trigonal CeCs2NdS4 (P-3m1); r2SCAN+rVV10; net magnetisation (Nd-4f moments not included) 1 μB per formula unit; μ0M excluding Nd 4f moments 0.047 T
CeNdBr5 (P21/m); r2SCAN+rVV10; net magnetisation (Nd-4f moments not included) 2 μB per formula unit; μ0M excluding Nd 4f moments 0.11 T